First-principles data

YZr2N3(11-20) surface in No. 164, d_slab = 9.8 Å / DFT-HSE06 (remark: doubtful: it includes the strain energy of another functional's geometry) / E_surf 2.6 J/m²
Ga4Al3N7 in No. 8, neutral V_Ga (site 4 of 4), cell size N_atoms = 28 / r2SCAN+D3(BJ) / net spin magnetic moment per cell 3 Bohr magnetons / highest spin magnetic moment among all atomic sites 0.582 Bohr magnetons
Au3Sn2Bi2 in No. 12 / BEEF-vdW (remark: doubtful: it includes the strain energy of another functional's geometry) / enthalpy of formation 0.0 eV atom⁻¹
NbMo8(110) surface in No. 139, d_slab = 6.7 Å / DFT (LDA) / calculated energy gap 0.0 eV
ZrRuCoGa in No. 216 / PET-OMat-S (machine-learned potential) / lowest zone-center optical phonon frequency (negative if imaginary) 181.3 1/cm
NiCuAl2 in No. 225 / PET-OMat-S (machine-learned potential) / polycrystalline P-wave velocity 6.075 km s⁻¹ / polycrystalline transverse sound velocity 3.106 km s⁻¹ / Debye temperature from elastic constants 446.2 K
CaRuO3, (001)-oriented film, thickness ~8 Å, Se replacing the outermost O atoms / DFT-HSE06 / magnetic moment per atom 0.3 μ_B/atom
Ti2Pd2InBi(110) surface in No. 122, d_slab = 4.4 Å / WC / calculated energy gap 0.0 eV
Y2AuCu4Ga3 in No. 115, neutral V_Ga (5-fold site), cell size N_atoms = 30 / DFT-HSE06 / electronic density of states near the Fermi level (within about 0.4 eV) 0.429 states/eV per atom
HfIn2, (001) film, about 13 Å thick / DFT-HSE06 / calculated energy gap 0.0 eV
alpha-SrSiO3 / PBE0 / calculated largest energy gap near the Fermi level 7.154 eV / calculated energy gap between occupied and unoccupied states 7.154 eV
Zn6S2Se3Te in No. 115, neutral V_Se (site 2 of 2), 24-atom host supercell, chemical potentials taken from the elemental phases / DFT-HSE06 / formation energy 3.7 eV
Na5Cl4Br(010) surface in No. 12, d_slab = 6.0 Å / DFT-PBEsol / E_surf 0.4 J/m²
CdZnGe2As4 in No. 82 / DFT-PBEsol / enthalpy of formation -0.1 eV atom⁻¹
Mg5Rh6Cu in Immm / HSE12 / calculated energy gap 0.0 eV
Ga4B4P5TeSb2 in No. 1, well-separated dopants / DFT (LDA) (remark: doubtful: it includes the strain energy of another functional's geometry) / energy change ΔE on forming the pair from isolated defects 0.087 eV
cubic InAs in No. 216, Ti_In, sublattice concentration 1/16 / DFT-PBEsol / net spin magnetic moment per cell 0.926 Bohr magnetons / highest spin magnetic moment among all atomic sites 0.690 Bohr magnetons
InCoF6 in R-3, Zn substituting for In, 1 in 4 / r2SCAN+rVV10 / net spin magnetic moment per cell 17 Bohr magnetons / highest spin magnetic moment among all atomic sites 3.312 Bohr magnetons
H2CuSeO5 in P-1, P substituting for O (site 5 of 5), 1 in 20 / DFT-HSE06 / calculated energy gap between occupied and unoccupied states 1.303 eV / net spin magnetic moment per cell 5 Bohr magnetons / highest spin magnetic moment among all atomic sites 0.800 Bohr magnetons
Rb2PdP2 in Cmcm, (100) surface, 6.5 Å film / vdW-DF-C09 (remark: doubtful: it includes the strain energy of another functional's geometry) / E_surf 0.4 J/m²
ZnCrPO5 in No. 2 / DFT-r2SCAN / highest spin magnetic moment among all atomic sites 2.472 Bohr magnetons
In5AsP3Sb in No. 1 / DFT-r2SCAN / volume 28 Å3/atom
La3Pd2NiSn3(10-10) surface in No. 189, d_slab = 13.1 Å / DFT-HSE06 (remark: doubtful: it includes the strain energy of another functional's geometry) / E_surf 1.1 J/m²
Ir4Pt5 in No. 139, neutral V_Pt (next to 6 Ir and 6 Pt), 27-atom supercell, Ir-rich conditions / DFT-HSE06 (remark: doubtful: it includes the strain energy of another functional's geometry) / formation energy 1.1 eV
WCr5(110) surface in No. 12, d_slab = 11.0 Å / PET-OMat-S (machine-learned potential) / E_surf 3.3 J/m²
Y3PdNiCuAl3 in No. 143, neutral Ni_Al, 27-atom host supercell, chemical potentials taken from the elemental phases / vdW-DF-C09 (remark: doubtful: it includes the strain energy of another functional's geometry) / formation energy 1.0 eV
Ti4CuGaN2 in No. 187, neutral V_Ti (site 1 of 2), 32-atom host supercell, chemical potentials taken from the elemental phases / DFT-HSE06 (remark: doubtful: it includes the strain energy of another functional's geometry) / formation energy 3.4 eV
A15 Nb3Pt in Pm-3n / AM05 / calculated energy gap 0.0 eV; vs observed: band gap 0 eV (A15, a metal, no gap)
WMo3P6As2 in No. 8, Ge_P (site 2 of 6), sublattice concentration 1/18 / DFT-r2SCAN / cell parameter a 11.38 Å / unit-cell edge length b 3.197 Å / c 10.16 Å / ⟨d_NN⟩ (dopant site, 5-fold coordination) 2.515 Å / volume change per atom 0.615 %
VRu4Si3 in No. 123, neutral Ru_V, cell size N_atoms = 32 / optB88-vdW / electronic density of states near the Fermi level (within about 0.4 eV) 0.618 states/eV per atom / spin polarisation near the Fermi level 38.70 % / net spin magnetic moment per cell 2.428 Bohr magnetons / highest spin magnetic moment among all atomic sites 1.049 Bohr magnetons
Mn2Ga5, (100)-oriented film, thickness ~9 Å, Al replacing the outermost Ga atoms / DFT-PBEsol / electronic density of states near the Fermi level (within about 0.2 eV) 0.508 states/eV per atom / spin polarisation near the Fermi level -32.08 % / highest spin magnetic moment among all atomic sites 2.792 Bohr magnetons
Pb3SnSe2Te2 in No. 8 / PET-OMat-S (machine-learned potential) / G_Hill 13.97 GPa / Young's modulus (Voigt–Reuss–Hill average) 36.88 GPa / VRH Poisson's ratio 0.321 / polycrystalline P-wave velocity 2.668 km s⁻¹ / polycrystalline transverse sound velocity 1.371 km s⁻¹ / Debye temperature from elastic constants 143.7 K